First-principles data

| Formula | Case | Method | Remark | Log10 of the rate of crossing the barrier in s⁻¹ (from the gas at 1 Torr, per free site, 100 °C) | Log10 of the rate of crossing the barrier in s⁻¹ (from the gas at 1 Torr, per free site, 200 °C) | Log10 of the rate of crossing the barrier in s⁻¹ (from the gas at 1 Torr, per free site, 300 °C) | Log10 of the rate of crossing the barrier in s⁻¹ (from the gas at 1 Torr, per free site, 400 °C) | Log10 of the rate constant of crossing the barrier in s⁻¹ (from the adsorbed state, 100 °C) | Log10 of the rate constant of crossing the barrier in s⁻¹ (from the adsorbed state, 200 °C) |
|---|---|---|---|---|---|---|---|---|---|
| α-cristobalite SiO2(101) surface with a single-silanol density of 4.9 nm⁻² | reaction O-WF5* + N2H4 → O-WF4(NHNH2)* + HF (co-reactant's ligand exchange; following O-H* + WF6 → O-WF5* + HF; the grafted W is bonded to one O of the surface), A = 1.63 nm² per surface cell | transition-state theory on ωB97M-V//r2SCAN+rVV10 | r2SCAN+rVV10 missed its lab check on barriers; a higher saddle may lie on the way; a lower path may exist | -6.5 | -5.6 | -5.0 | -4.5 | -5.6 | -2.2 |
| Ge(100)-2×1 with both atoms of every dimer capped by a single H | reaction Ge-H* + AlCl3 → Ge-Cl* + AlHCl2 (ligand's swap with surface hydrogen), A = 1.28 nm² per surface cell | transition-state theory on rev-vdW-DF2//r2SCAN+rVV10 | not checked against measurements; the products lie above the transition state | 1.9 | 1.8 | 1.7 | 1.7 | 3.4 | 5.4 |